Computed values

r²SCAN with HSE06 band edges run on HoAl3(BO3)4 in R32, Si on Al's site finished: unpaired-spin count for q = +1 = 0.00, unpaired-spin count for q = 0 = 1, unpaired-spin count for q = -1 = 0.00
r²SCAN with HSE06 band edges run on Li2CdSiS4 in Pmn21, no. 31, antisite Cd on the Li sublattice finished: unpaired-spin count for q = +1 = 0.00, unpaired-spin count for q = 0 = 1, unpaired-spin count for q = -1 = 0.00
r²SCAN with HSE06 band edges run on ordered Sc0.125Ga0.875N in Cm, no. 8, missing Ga atom, Wyckoff 4b, (x, y, z) = (0.34, 0.25, 0.17) (remark: further charges may be stable) finished: unpaired-spin count for q = +3 = 0.00, unpaired-spin count for q = 0 = 3, unpaired-spin count for q = -1 = 2, unpaired-spin count for q = -2 = 1, unpaired-spin count for q = -3 = 0.00
r²SCAN with HSE06 band edges run on PbCl2-type BaF2, La atom occupying a Ba lattice site (remark: further charges may be stable) finished: unpaired-spin count for q = +1 = 0.00, unpaired-spin count for q = 0 = 1
r²SCAN with HSE06 band edges run on double perovskite La2ZnPtO6, missing Zn atom (remark: further charges may be stable) finished: unpaired-spin count for q = -1 = 1, unpaired-spin count for q = -2 = 0.00
r²SCAN with HSE06 band edges run on ScVO4 in Cmcm, Mo on V's site (remark: further charges may be stable) finished: unpaired-spin count for q = +1 = 0.00, unpaired-spin count for q = 0 = 1
r²SCAN with HSE06 band edges run on AgPtO2 (silver platinum oxide) in P2/m, no. 10, missing O atom, 2m site at (0.27, 0, 0.37) finished: unpaired-spin count for q = 0 = 0.00, unpaired-spin count for q = -1 = 1, unpaired-spin count for q = -2 = 0.00
r²SCAN with HSE06 band edges run on ε-Ag2V4O11 in C2/m, no. 12, missing vanadium atom, Wyckoff 4i, at 0.15 0 0.15 in direct coordinates finished: unpaired-spin count for q = +1 = 0.00, unpaired-spin count for q = -1 = 2
r²SCAN with HSE06 band edges run on Ba3Ti2O7 (barium titanium oxide) in Fmm2, no. 42, La atom occupying a Ba lattice site, position 4a, x/a = 0, y/b = 0, z/c = 0 (remark: further charges may be stable) finished: unpaired-spin count for q = +1 = 0.00, unpaired-spin count for q = 0 = 1
r²SCAN with HSE06 band edges run on YVO4 (yttrium vanadium oxide) in Cmcm, no. 63, Si atom occupying a vanadium lattice site (remark: further charges may be stable) finished: unpaired-spin count for q = 0 = 1, unpaired-spin count for q = -1 = 0.00
r²SCAN with HSE06 band edges run on MgHgSi2P4 in I-4, Hg vacancy (remark: further charges may be stable) finished: unpaired-spin count for q = +4 = 0.00, unpaired-spin count for q = +2 = 0.00, unpaired-spin count for q = 0 = 0.00, unpaired-spin count for q = -1 = 1, unpaired-spin count for q = -2 = 0.00
r²SCAN with HSE06 band edges run on w-BN in P63mc, no. 186, Ge atom occupying a B lattice site finished: unpaired-spin count for q = +1 = 0.00, unpaired-spin count for q = 0 = 1, unpaired-spin count for q = -1 = 0.00